DFT results

Compound  Space group  System  Theory  Remark  Result  experimental value
NiAs-type BaO  P63/mmc  -  SCAN+rVV10  -  calculated band gap 2.85 eV  BaO (Fm-3m): band gap = 3.9 eV
Ca2NF  Fd-3m  -  r2SCAN+D3(BJ)  doubtful  hole mass (harmonic mean over directions) 3.010 m_e  -
V<sub>5</sub>Cu  Cmmm, #65  -  MACE-MPA-0 (machine-learned potential)  -  volume 13.0 Å³ per atom  -
AgZn2InTe4  I-42m  Pb substituting for In, 1 in 4  r2SCAN  doubtful  net spin moment of the cell 0.500 μB; largest spin moment on one atom 0.061 μB  -
Lu2Ni2Sn  P4/mbm  -  MS0  doubtful: it includes the strain energy of another functional's geometry  formation energy -0.61 eV per atom  -
Mg<sub>13</sub>Mn(110) surface  C2/m, #12  film 14.2 angstroms in thickness  rMS-RPBEl  not the ground state  work function 3.61 eV  -
InGa<sub>2</sub>Sn(101) surface  P4/nmm, #129  film 4.1 angstroms in thickness  PBEsol  -  surface energy 0.46 J/m²  -
Ta3V2Mo3  Immm  (010) surface, 11.2 Å film  r2SCAN  -  mean distance to the nearest neighbour 2.644 Å; distance between the film's outermost nuclei 9.004 Å; shortest distance between two atoms 2.529 Å  -
InGa<sub>2</sub>B<sub>2</sub>P<sub>5</sub>(11-20) surface  R3m, #160  film 7.3 angstroms in thickness  HSE06  -  ionization potential 5.54 eV  -
NiZrP<sub>2</sub>(100) surface  P4/nmm, #129  film 5.4 angstroms in thickness  PET-OMat-S (machine-learned potential)  -  surface energy 1.52 J/m²  -
La5YAs6  C2/m  neutral As vacancy (site 1 of 2), 36-atom cell  LDA  -  density of states within about 0.4 eV of the Fermi level 0.266 states/eV per atom  -
Ta<sub>3</sub>NbCo<sub>8</sub>  P-4m2, #115  -  LDA  -  density of states within about 0.4 eV of the Fermi level 1.551 states/eV per atom; spin polarisation near the Fermi level -4.88 %; largest spin moment on one atom 0.181 μB  -
Ti<sub>2</sub>In<sub>3</sub>Al<sub>3</sub>  Pmmm, #47  -  r2SCAN  -  volume 18.2 Å³ per atom  -
Ir5InAl4  P4/mmm  -  r2SCAN+SOC  doubtful: it includes the strain energy of another functional's geometry  formation energy -0.84 eV per atom  -
LuPtAl  Pnma  Hf substituting for Lu, 1 in 8  TM  -  density of states within about 0.4 eV of the Fermi level 0.495 states/eV per atom  -
InGaPSb(11-20) surface  P3m1, #156  film 6.3 angstroms in thickness  PBEsol  -  electron affinity 4.69 eV  -